optB88-vdW predicts that lithium hypomanganate [Pmn21, No. 31] has a largest on-site spin moment of 1.572 μB.

PET-OMat-S (machine-learned potential) gives Mg2Sc3Ni2 [Cmmm, No. 65] a bulk modulus of 56 GPa.

r²SCAN+rVV10 predicts that a Na atom occupying a Ca lattice site (site 1 of 2) in Ca3MnN4 [Pmn21, No. 31] (1/12 substitution) (remark: doubtful: it includes the strain energy of another functional's geometry) has a substitutional energy of 2.04 eV.

r2SCAN meta-GGA predicts that the (100) facet of TiPdAu [I4mm, No. 107] (8.3 Å thick film) has a WF of 4.25 eV.

DFT (PBEsol) gives a Sr atom occupying a Ba lattice site in BaTiBi3 [P63/mmc, No. 194] (1/6 substitution) an average DOS within approximately ±0.4 eV of the Fermi level of 0.652 states/eV per atom.

DFT-LDA predicts that the (101) facet of Ba3Mg2 [P4/mmm, No. 123] (8.4 Å thick film) has an average DOS within approximately ±0.2 eV of the Fermi level of 1.082 states/eV per atom.

SOGGA11 gives a neutral Si vacancy (site 4 of 9) in SnSi3 [P3m1] (36-atom cell) an average DOS within approximately ±0.4 eV of the Fermi level of 0.241 states/eV per atom.

HSE06 hybrid DFT predicts that Pd7Cu2 [P-31m, No. 162] has an average DOS within approximately ±0.4 eV of the Fermi level of 0.778 states/eV per atom.

HSEsol predicts that the (010) facet of cobaltite (cobalt arsenic sulfide) (11.0 Å thick film) has an electron affinity of 4.61 eV.

OFR2 predicts that YAu3 [Pmmn, No. 59] (remark: doubtful: it includes the strain energy of another functional's geometry) has a ΔHf of -0.74 eV per atom.

HSE06 hybrid DFT predicts that a Sb atom occupying a Zn lattice site in ZnIn3AsTe4 [P1, No. 1] (1/4 substitution) (remark: doubtful: it includes the strain energy of another functional's geometry) has a substitutional energy of 2.77 eV.

r²SCAN+D3(BJ)-ATM predicts that the (11-20) facet of Zr2VC [P63/mmc, No. 194] (4.8 Å thick film) (remark: doubtful) has a WF of 3.29 eV.